DFT results

We ran r2SCAN meta-GGA on substitutional tungsten on the hafnium site next to substitutional silicon on the hafnium site in monoclinic hafnium oxide (μ_tot(q = 0) = 2 μB, μ_tot(q = -1) = 1 μB, q = -1 in a metastable atomic configuration) (remark: from an extrapolated curve; such values missed their lab check) and found that its relaxation energy (charge -1, from the geometry of charge 0) is 0.73 eV and its Huang Rhys factor (charge -1, from the geometry of charge 0) is 28.
We ran LC-ωPBE on a Si dangling bond back-bonded to three Si atoms near the HfSiO₄/Si(001) interface (0.5 Å into the Si from interface 2, the lower (001) face of Si against HfSiO4, total charge 0, reaction: Si• + HF → Si-F + H) (remark: one path at one site in one model; not checked against measurements) and found that its reaction energy from separated reactants to separated products is 0.14 eV.
When the dissociation of adsorbed Si₂H₆ into 2 adsorbed SiH₃ on Mo(110) at a Cp precoverage of 2.3 nm⁻² (simulation cell of 1.75 nm² in the surface plane) is calculated with rev-vdW-DF2 (remark: not checked against measurements; an adsorbed state may be short-lived; it may split as it lands), the reaction energy (each species adsorbed separately) is -4.20 eV.
When S/Ir(100) with 3.4 S atoms nm⁻² adsorbed on the originally clean surface (lateral cell area of 1.18 nm²) is calculated with r2SCAN+rVV10 (remark: from a provisional projection), the mean ICOHP of the intact back bonds to Ir before the modification (surface Ir bonded to 1 S of the added atoms) is -1.62 eV and the mean ICOHP of the intact back bonds to Ir after the modification (surface Ir bonded to 1 S of the added atoms) is -1.50 eV.
When substitutional vanadium on the aluminum site in α-alumina (R-3c, No. 167) (total magnetic moment 1 μB for q = +1 and 2 μB for q = 0) is calculated with DD-r2SCAN, the transition level above valence band (+1/0) is 3.23 eV and the transition level below conduction band (+1/0) is 6.92 eV.
We ran RPBE on rescaled r2SCAN geometries on one N atom captured by the Si monovacancy in tungsten disilicide (WSi₂) (I4/mmm, No. 139) (relative to the vacancy-free host, N adjacent to 1 Si and 4 W, NH₃ as N source and H₂ as by-product, pure Si as reservoir for the removed Si) (remark: not checked against measurements; vacancy energies converge slowly with the cell's size in this crystal) and found that its solution energy (without zero-point energy) is 4.36 eV and its solution energy (with zero-point energy from r2SCAN) is 3.94 eV.
When the 4H-SiC(000-1) slab whose top C atoms each carry one H, after adsorbing 12.2 O per nm² (lateral cell area of 0.98 nm²) is calculated with rev-vdW-DF2//r2SCAN+rVV10 (remark: a rebuilt layer, which a real surface needn't reach; on the hexagonally stacked one of this polytype's two terraces; r2SCAN+rVV10 missed its lab check on level shifts), the shift of the vacuum level from the unmodified surface (against the potential deep in the slab) is 0.21 eV.
We ran PBEsol ΔSCF on r2SCAN geometries on substitutional lithium on the gallium site next to substitutional arsenic on the nitrogen site in gallium nitride (GaN) (charge -2, atom: Li with 4 N at 2.00 to 2.59 Å, 1 As at 2.26 Å and 3 Ga at 2.73 Å, part of the defect) (remark: such values missed their lab check, which had only other elements) and found that its core-level Li 1s binding-energy shift (relative to Li on Ga's site at charge -2) is 0.18 eV.
When substitutional tantalum on the gallium site in gallium arsenide (GaAs) (charge +2, atom: Ga with 4 As at 2.44 to 2.53 Å, 4.1 Å from the defect) is calculated with PBEsol ΔSCF on r2SCAN geometries (remark: such values missed their lab check, which had only other elements; one k-point can split like atoms by about 0.3 eV), the core-level Ga 2p binding-energy shift (relative to the perfect crystal) is 0.46 eV.
When one impact of a neutral 25 eV Cl atom on a-SiO₂ (free OH areal density 1.4 nm⁻²) (normal impact, in-plane distance from the aim point 0.34 Å for O (depth 0.6 Å) and 1.46 Å for Si (depth 1.2 Å), sample at 0 K, depths referenced to the topmost host atom, negative outward) is calculated with r2SCAN molecular dynamics (remark: one trajectory, not a mean; a learned potential made the glass), the kinetic energy of the slab (at 37.7 fs) is 14.74 eV, the kinetic energy of the slab (at 53.5 fs) is 12.74 eV, the kinetic energy of the slab (at 95.8 fs) is 11.72 eV, the kinetic energy of the slab (at 170 fs) is 5.64 eV, the kinetic energy of the slab (at 207.2 fs) is 4.80 eV and the kinetic energy of the slab (at 265.7 fs) is 5.14 eV.
We ran HSE06 ΔSCF on r2SCAN+rVV10 geometries on an F atom (bonded to C, and to Mg of the surface) of intact adsorbed hexafluoroacetylacetone (enol) on clean (100) surface of MgO (θ = 0.71 nm⁻²) (remark: its lab check passed, but had no case like this; at best metastable, as a reacted form is lower; a bond of the surface opens) and found that its core-level F 1s binding energy (from the vacuum level of the adsorbate-free surface, calibrated to one measured line) is 692.82 eV.
We ran transition-state theory with Eckart tunneling on ωB97M-V//ωB97X-D3(BJ) on the gas-phase protolysis SiH(N(CH3)2)3 + N2H4 → Si(N(CH3)2)3(NHNH2) + H2 (remark: this method missed its lab check on rates) and found that its log10 of the reaction probability per collision (100 °C, high-pressure limit) is -26.4, its log10 of the reaction probability per collision (200 °C, high-pressure limit) is -22.2, its log10 of the reaction probability per collision (300 °C, high-pressure limit) is -19.4 and its log10 of the reaction probability per collision (400 °C, high-pressure limit) is -17.4.
We ran DFT (PBEsol) on perovskite SrHfO3 with 1 C for Hf in 8 formula units (stress-free, space group P1, pseudocubic axes a ≤ b ≤ c, single domain at 0 K and fixed strain) (remark: the same calculation in r2SCAN+rVV10 missed its lab check) and found that its lowest principal static permittivity is 23.0, its middle principal static permittivity is 23.4 and its highest principal static permittivity is 29.2.
When interstitial Ti near the interface of SiO2 on Si(001) (model 2) (1.0 Å into the Si from interface 1, bonded to 3 O + 1 Si at charge +2, bonded to 3 O + 1 Si at charge -1) is calculated with HISS (remark: one site in one model), the transition level above valence band of Si (+1/-1) is 1.05 eV.
We ran transition-state theory on RPBE//r2SCAN+rVV10 on the etch step (*Si)(*SiF)SiF2 + F2(g) → (*Si)SiF3 + *SiF2 (F2 breaking the Si-Si chain bond; once the site has reacted with 1 F2) on (110) surface of silicon with every outermost atom terminated by a single fluorine atom (periodic slab with a lateral area of 1.25 nm²) (remark: r2SCAN+rVV10 missed its lab check on barriers; a lower path may exist; for an etchant aimed at that atom, though a free one may go elsewhere) and found that its log10 of the rate of crossing the barrier in s⁻¹ (from the gas at 1 Torr, per free site, 25 °C) is -0.3, its log10 of the rate of crossing the barrier in s⁻¹ (from the gas at 1 Torr, per free site, 250 °C) is 1.3 and its log10 of the rate of crossing the barrier in s⁻¹ (from the gas at 1 Torr, per free site, 600 °C) is 2.3.
We ran HSE06 on r2SCAN geometries on an O atom (bonded to 2 In and 2 Zn; 3.95 Å from the defect) at an O vacancy holding one H (charge -1; as H on metal; the missing O was bonded to 3 In and 1 Zn; nearest metals In at 1.8 Å, In at 2.3 Å, Zn at 2.7 Å, In at 3.7 Å and In at 3.8 Å) in a-InZnO (In:Zn = 2:1) (remark: such values missed their lab check; a learned potential made the glass; it may ionize in a larger cell; metals trap two of the electrons, and in HSE06 such forms are almost never as stable as charge +1; the sign means little, as η is near 1) and found that its quadrupole coupling C_Q of ¹⁷O is -0.91 MHz.
We ran LAK on r2SCAN geometries on an H atom (neighbours Ga at 1.61 Å (which has 3 O), In at 2.02 Å (4 O); nearest O at 2.40 and 2.51 Å) at an O vacancy with one H 4.1 Å away (charge 0; as H on metal; the missing O was bonded to 1 In, 1 Ga and 1 Zn; the metals nearest to the vacant site are In at 2.2 Å, Zn at 2.3 Å, In at 2.5 Å, Zn at 2.5 Å and Zn at 3.2 Å) in amorphous InGaZnO₄ quenched at 3 K/ps (remark: not checked against measurements; a learned potential made the glass; the structure isn't a minimum in HSE06; it may ionize in a larger cell; this form is never the stable one in HSE06) and found that its isotropic ¹H hyperfine coupling is 11.5 MHz, its principal ¹H hyperfine value (smallest in size) is 10.3 MHz, its principal ¹H hyperfine value (middle in size) is 10.8 MHz and its principal ¹H hyperfine value (largest in size) is 13.3 MHz.
We ran r2SCAN meta-GGA on substitutional nitrogen on the oxygen site in hafnium silicate (HfSiO₄) (I4₁/amd, No. 141) (total magnetic moment 1 μB for q = +4 and 2 μB for q = +3) (remark: it has rearranged away from the named sites; the same atoms are lower as another defect; one charge is never the lowest (negative U); the spin is unsure; one vibration describes it poorly; such values missed their lab check) and found that its effective phonon energy (charge +4, along the +4/+3 configuration coordinate) is 61 meV, its Huang Rhys factor (charge +3, from the geometry of charge +4) is 6.3, its effective phonon energy (charge +3, along the +4/+3 configuration coordinate) is 53 meV and its emission width at 0 K (electron capture at charge +4) is 0.42 eV.
When OH on Cp-precovered Rh(111) (1.3 Cp/nm²) (simulation cell of 1.57 nm² in the surface plane) is calculated with rev-vdW-DF2 (remark: this method missed its lab check on clean surfaces), the formation energy (against H2O(g) and H2(g)) is -0.03 eV.
We ran r2SCAN+rVV10 on polar o-ZrO₂ co-doped with cation-site La (3.12%) and anion-site H (1.56%) (0 GPa, Zr₃₁LaO₆₃H quasirandom supercell, single configuration) and found that its effective coordination number of H is 2.8 and its mean bond length of H is 2.107 Å.
We ran TASK on interstitial O at the interface between SiO₂ and Si₀.₅Ge₀.₅(001) strained to the Si lattice (depth 3.7 Å in amorphous SiO₂ measured from interface 2, bonds to 1 O and 1 Si in the 0 charge state and to 2 Si in the -2 state) (remark: one site in one model; one charge is only metastable; not converged with the cell's size; its depth differs with its charge; the same calculation in HSE06 missed its lab check) and found that its transition level above valence band of Si0.5Ge0.5 (0/-2) is -0.98 eV and its transition level above valence band of Si0.5Ge0.5 (-1/-2) is -0.82 eV.
When the recoil ejection of Cl from the surface of originally bare monoclinic ZrO₂(-111) on which O has been replaced by 2 Cl at 0.8 per nm² (Cl bonded to 2 Zr atoms of the slab and 0.16 Å lower than the highest atom, initial velocity along the outward normal, 1.33 nm² supercell, T = 0 K) is calculated with r2SCAN meta-GGA (remark: not checked against measurements), the frozen-atom removal energy (to take neutral Cl far away with every atom frozen) is 5.48 eV.
When the reaction Ru(Me-amd)2(CO)2* → Ru(Me-amd)(CO)2* + Me-amd* on Ru(10-15) precovered with 5.9 Si per nm² (1.69 nm² cell, Me-amd: N,N'-dimethylacetamidinate) is calculated with optB88-vdW//rev-vdW-DF2 (remark: the same calculation in rev-vdW-DF2 missed its lab check on clean surfaces' barriers), the energy of the transition state relative to the gas-phase reactant is -3.04 eV and the energy of the transition state less that on the clean surface, both relative to the gas is 2.43 eV.
When C diffusion along the coherent interface of Cu(111) with two sheets of h-BN (1:1 heterointerface supercell, azimuthal angle 0°, misfit strain of 0.7% and 0.7% accommodated in BN) is calculated with r2SCAN+rVV10 (remark: the same calculation in r2SCAN missed its lab check; an idealized interface), the activation energy including any defect formation (along [-101]) is 0.31 eV, the activation energy including any defect formation (along [1-21]) is 0.31 eV, the activation energy in the easiest direction minus the bulk's is -0.88 eV and the activation energy in the easiest direction minus the bulk's, plus the segregation energy is -1.14 eV.
We ran r2SCAN+rVV10//rev-vdW-DF2 on Ta(CH₃)(NH)Cl₂* dissociation into Ta(CH₃)Cl₂* + NH* on the nitrogen-terminated (10-11) surface of ε-TaN (remark: this method puts whole depositions too far uphill) and found that its reaction energy (each species adsorbed separately) is 0.08 eV.
When free-standing GeO₂ in the rutile structure (P42/mnm, (100) slab, thickness = 6 cation layers) ((2×2) surface cell of 51 Å², 3 H₂O adsorbed per side) is calculated with r2SCAN+rVV10 (remark: not checked against measurements; sensitive to the arrangement of H; the k-mesh can miss a band edge), the electron affinity (from the bulk band edge, mean of both faces) is 4.32 eV.
We ran r2SCAN meta-GGA on Ni₂Al₃ (P-3m1, No. 164) (D513, tensile strain along [2-1-10], remaining stresses relaxed) (remark: past the first instability in r2SCAN) and found that its volume change (at 17.5% tensile strain) is 11.8 %, its volume change (at 20% tensile strain) is 13.6 %, its volume change (at 22.5% tensile strain) is 15.3 %, its volume change (at 25% tensile strain) is 17.2 % and its volume change (at 27.5% tensile strain) is 18.9 %.
When a Ga atom (neighbours O at 1.83, 1.85 and 1.90 Å; H at 1.56 Å; nearest metal Ga at 2.94 Å; 1.56 Å from the defect) at an O vacancy holding one H (charge +1; as H on metal; the missing O was bonded to 2 Ga and 1 Zn; nearest metals Ga at 1.7 Å, Zn at 2.0 Å, Ga at 2.5 Å, Ga at 2.8 Å and Ga at 3.2 Å) in a-GaZnO (Ga:Zn = 5:1) is calculated with r2SCAN ΔSCF (remark: not checked against measurements; a learned potential made the glass; without the cell's charged background, about 0.2 eV higher per unit of positive charge), the core-level Ga 2p binding-energy shift (relative to its element's mean in the defect-free film) is 0.04 eV.
When adsorbed AlH(CH₃) on the Al/Ni-terminated (110) surface of NiAl at a cyclopentadienyl precoverage of 2.4 nm⁻² (simulation cell of 1.64 nm² in the surface plane) is calculated with rev-vdW-DF2 (remark: the search may have missed a lower arrangement of the layer), the shortest bond from adsorbate Al to surface Ni is 2.33 Å, the shortest bond from adsorbate Al to surface Al is 2.75 Å, the shortest bond from adsorbate H to surface Ni is 1.55 Å, the Al-C bond length within the adsorbate is 1.97 Å, the C-H bond length within the adsorbate is 1.10 Å and the Al-H bond length within the adsorbate is 1.87 Å.
When polar orthorhombic (Pca21) ZrO2 with Ce on 12.5% of the cation sites ((111) film at -2% biaxial strain, one quasi-random Zr28Ce4O64 cell, uniform polarization reversal with the polar and spacer layers swapping roles) is calculated with DFT (PBEsol) (remark: the same calculation in r2SCAN+rVV10 missed its lab check; real films switch at far lower fields), the intrinsic coercive field from the path's steepest slope (forward) is 4.1 MV/cm and the intrinsic coercive field from the path's steepest slope (backward) is 4.9 MV/cm.
When Ge on Si's site near the interface of SiO2 on Si0.75Ge0.25(110) strained to Si (2.0 Å into the amorphous SiO2 from interface 1, at a site bonded to 4 O) is calculated with HSE06 hybrid DFT (remark: one site in one model), the net spin moment (charge state 0) is 0.00 μB, the length of the Ge atom's shortest bond, to O (charge state 0) is 1.767 Å and the intrinsic atomic orbital (IAO) charge of the Ge atom (charge state 0) is 1.22 e.
We ran r2SCAN meta-GGA on an O atom (bonded to 2 In and 2 Zn; 2.85 Å from the defect) at an O vacancy (charge 0; the missing O was bonded to 1 In and 2 Ga; nearest metals In at 1.5 Å, Ga at 1.6 Å, Ga at 2.4 Å, Zn at 2.7 Å and In at 3.4 Å) in amorphous multicomponent oxide with In, Ga and Zn cations in a mole ratio of 3:1:1 (remark: not checked against measurements; a learned potential made the glass; with the core hole its sign may differ) and found that its initial-state O 1s binding-energy shift (relative to its element's mean in the defect-free film) is 0.64 eV and its initial-state O 1s binding-energy shift (relative to the same atom without the defect) is 0.11 eV.